{"compound": "rhombohedral Be4GeSn", "space_group": "No. 166", "method": "r2SCAN meta-GGA", "mass density [g/cc]": 4.334, "mean nearest-neighbour (NN) spacing [Å]": 2.356, "a-axis length [Å]": 3.933, "length of lattice vector c [Å]": 19.52, "average distance from the Be site to its first coordination shell [Å]": 2.555}
{"compound": "tetragonal MgHgTe2", "space_group": "No. 115", "method": "r2SCAN meta-GGA", "mass density [g/cc]": 5.758, "mean nearest-neighbour (NN) spacing [Å]": 2.810, "a-axis length [Å]": 4.632, "length of lattice vector c [Å]": 6.454, "mean distance d_avg of the 4 nearest atoms from the Mg site [Å]": 2.797}
{"compound": "cubic ZrPdSi", "space_group": "No. 216", "method": "DFT (PBEsol)", "mass density [g/cc]": 6.820, "mean nearest-neighbour (NN) spacing [Å]": 2.613, "a-axis length [Å]": 6.035, "mean distance d_avg of the 4 nearest atoms from the Si site [Å]": 2.613}
{"compound": "tetragonal Ag2ZnSiTe4", "space_group": "No. 82", "method": "r2SCAN meta-GGA", "mass density [g/cc]": 5.693, "mean nearest-neighbour (NN) spacing [Å]": 2.618, "a-axis length [Å]": 6.334, "length of lattice vector c [Å]": 11.92, "mean interatomic distance between silver and its 4 nearest neighbouring atoms [Å]": 2.793}
{"compound": "tetragonal BaRhGa", "space_group": "No. 129", "method": "DFT (PBEsol)", "mass density [g/cc]": 6.631, "mean nearest-neighbour (NN) spacing [Å]": 2.757, "a-axis length [Å]": 4.424}
{"compound": "rhombohedral Hf3Te2Se", "space_group": "No. 155", "method": "r2SCAN meta-GGA", "mass density [g/cc]": 10.88, "mean nearest-neighbour (NN) spacing [Å]": 2.823, "a-axis length [Å]": 6.370, "length of lattice vector c [Å]": 11.33, "mean distance d_avg of the 6 nearest atoms from the Hf site [Å]": 2.843}
{"compound": "tetragonal ScHf4Cu", "space_group": "No. 123", "method": "r2SCAN meta-GGA", "mass density [g/cc]": 10.81, "mean nearest-neighbour (NN) spacing [Å]": 2.954, "a-axis length [Å]": 3.124, "length of lattice vector c [Å]": 12.95, "average distance from the Hf site to its first coordination shell [Å]": 3.118}
{"compound": "cubic Pt4Al3GaGe4", "space_group": "No. 215", "method": "r2SCAN meta-GGA", "mass density [g/cc]": 9.697, "mean nearest-neighbour (NN) spacing [Å]": 2.560, "a-axis length [Å]": 5.936, "mean interatomic distance between aluminum and its 4 nearest neighbouring atoms [Å]": 2.560, "mean interatomic distance between gallium and its 4 nearest neighbouring atoms [Å]": 2.601}
{"compound": "NbMo2SiC4", "space_group": "P3m1", "method": "r2SCAN meta-GGA", "mass density [g/cc]": 6.098, "mean nearest-neighbour (NN) spacing [Å]": 1.978, "a-axis length [Å]": 3.429, "length of lattice vector c [Å]": 9.652, "mean distance d_avg of the 4 nearest atoms from the Nb site [Å]": 2.086}
{"compound": "rhombohedral HfV2C2", "space_group": "No. 166", "method": "r2SCAN meta-GGA", "mass density [g/cc]": 8.728, "mean nearest-neighbour (NN) spacing [Å]": 2.084, "a-axis length [Å]": 3.051, "length of lattice vector c [Å]": 21.56, "mean distance d_avg of the 6 nearest atoms from the Hf site [Å]": 2.286}
{"compound": "orthorhombic NbAuZn", "space_group": "No. 63", "method": "DFT (PBEsol)", "mass density [g/cc]": 11.87, "mean nearest-neighbour (NN) spacing [Å]": 2.671, "a-axis length [Å]": 4.186, "length of lattice vector c [Å]": 5.434, "mean distance d_avg of the 9 nearest atoms from the Au site [Å]": 2.714}
{"compound": "cubic BaMgIn2", "space_group": "No. 225", "method": "r2SCAN meta-GGA", "mass density [g/cc]": 5.436, "mean nearest-neighbour (NN) spacing [Å]": 3.386, "a-axis length [Å]": 7.819, "mean distance d_avg of the 8 nearest atoms from the Ba site [Å]": 3.386}
{"compound": "hexagonal MoReSi", "space_group": "No. 189", "method": "r2SCAN meta-GGA", "mass density [g/cc]": 12.20, "mean nearest-neighbour (NN) spacing [Å]": 2.560, "a-axis length [Å]": 7.063, "length of lattice vector c [Å]": 2.933, "mean distance d_avg of the 11 nearest atoms from the Mo site [Å]": 2.739}
{"compound": "Na2TeF6", "space_group": "P-31m", "method": "HSE06 hybrid DFT", "mass density [g/cc]": 3.594, "mean nearest-neighbour (NN) spacing [Å]": 2.133, "a-axis length [Å]": 5.596, "length of lattice vector c [Å]": 4.899, "mean distance d_avg of the 6 nearest atoms from the Na site [Å]": 2.321}
{"compound": "orthorhombic V2BC", "space_group": "No. 38", "method": "r2SCAN meta-GGA", "mass density [g/cc]": 6.052, "mean nearest-neighbour (NN) spacing [Å]": 1.959, "a-axis length [Å]": 2.868, "length of lattice vector b [Å]": 3.040, "length of lattice vector c [Å]": 7.850, "mean distance d_avg of the 7 nearest atoms from the V site [Å]": 2.218}
{"compound": "Ti2IrRh3Sn2", "space_group": "C222", "method": "r2SCAN meta-GGA", "mass density [g/cc]": 11.12, "mean nearest-neighbour (NN) spacing [Å]": 2.742, "a-axis length [Å]": 5.819, "length of lattice vector b [Å]": 7.356, "length of lattice vector c [Å]": 5.819, "mean interatomic distance between rhodium and its 12 nearest neighbouring atoms [Å]": 2.810}